compound	space group	case	method	remark	result
CaHg2	No. 191	-	DFT (r2SCAN)	-	per-axis rms displacement of Ca atoms from equilibrium at 0 K 0.059 Å; per-axis rms displacement of Hg atoms from equilibrium at 0 K 0.042 Å
MgCdZn2Te4	I-42m	-	r2SCAN and r2SCAN+rVV10	signs depend on the cell's orientation	electro-optical coefficient r63 -3.71 pm/V; electro-optical coefficient r41 -3.53 pm/V
LaPd	Cmcm	-	DFT (r2SCAN)	-	average second-order on-site IFC of La atoms 67 N/m; average second-order on-site IFC of Pd atoms 44 N/m
InMo3Se3	No. 176	-	DFT (r2SCAN)	-	F_vib(50 K) 28 meV atom⁻¹; F_vib(100 K) 23 meV atom⁻¹; F_vib(200 K) 0.0 meV atom⁻¹; F_vib(298 K) -34 meV atom⁻¹; F_vib(600 K) -180 meV atom⁻¹; F_vib(1000 K) -433 meV atom⁻¹
Cs2Pt3Se4	Fmmm	holes	r2SCAN with spin–orbit coupling	-	maximum power factor divided by relaxation time at room temperature 3.8 ×10¹⁰ W/(m K² s); maximum power factor divided by relaxation time at 600 K 9.5 ×10¹⁰ W/(m K² s); maximum power factor divided by relaxation time at 900 K 12 ×10¹⁰ W/(m K² s)
Sc6WO12	No. 148	-	DFT (r2SCAN)	-	Fröhlich α for holes 3.2; electron Fröhlich coupling constant 6.3
cubic potassium zinc trifluoride	-	conduction-band electrons	HSE06 with spin–orbit coupling	-	thermoelectric power at room temperature and a carrier density of 1e+18 cm⁻³ -394 uV/K; thermoelectric power at room temperature and a carrier density of 1e+19 cm⁻³ -204 uV/K; thermoelectric power at room temperature and a carrier density of 1e+20 cm⁻³ -63 uV/K
Nb5Pd4As4	No. 87	-	DFT-PBEsol	-	plasma frequency 2.5 eV; RMS Fermi speed 0.27 ×10⁶ m/s; DOS at EF summed over both spin channels 0.51 per eV per atom; electron-phonon coupling strength 0.51; electron–phonon transport coupling constant λtr 0.50; phonon energy at which the cumulative transport electron-phonon coupling reaches half its total 15 meV